Simulation summary

Within HSE06 with spin-orbit coupling, thallium tantalum selenide in I4̄3m, no. 217 is found to have a HSE06 Rashba coefficient αR at the CBM of 0.00 eV Å, a valence-band-edge valley splitting calculated with HSE06 of 0.000 meV and a direct–fundamental bandgap difference ΔEg in HSE06 with SOC of 0.12 eV.

Within HSE06 with spin-orbit coupling, BaPbSiO₃(SeO₃) in P1, no. 1 is found to have a HSE06 Rashba coefficient αR at the CBM of 0.23 eV Å, a single-axis share of the spin texture at the conduction band minimum in HSE06 of 79 %, an overall single-axis fraction of the CBM spin texture (HSE06) of 79 %, a valence-band-edge valley splitting calculated with HSE06 of 0.000 meV and a direct–fundamental bandgap difference ΔEg in HSE06 with SOC of 0.28 eV.